When CuI, doped with 10^16.4 cm⁻³ Li and 10^18.4 cm⁻³ Ag, grown at 200 °C with anion share 1 and 10^−3 bar of hydrogen, annealed at 200 °C is calculated with VASP (PBEsol with hybrid band edges) (remark: hydrogen from H2 or its compound with the anion, whichever gives it the lower chemical potential), the log10 of the holes per cm³ is 19.03, the log10 of the compensating charge per cm³ is 16.1, the log10 of the solubility per cm³ is 21.17 and the supersaturation is -0.260 eV.
We ran VASP (PBEsol with hybrid band edges) on zinc-doped AlSb with a dopant concentration of 10^20.15 cm⁻³, grown at 900 °C and anion share 0.67 and found that its log10 of the holes per cm³ is 20.01, its acceptor level is 0.0335 eV and its supersaturation is 0.0159 eV.